First-principles data

PBEsol gives LiCuO (space group I4/mmm) a lowest optical phonon frequency at Γ (imaginary shown as negative) of 95.52 cm⁻¹, a mean κ_lat (T = 300 K) of 7.106 W/m-K, a phonon thermal conductivity perpendicular to the c-axis at 300 K of 7.622 W/m-K, a κ_L,c(300 K) of 6.076 W/m-K and a direction-averaged lattice contribution to the thermal conductivity at 300 K with every element isotopically pure of 7.207 W/m-K.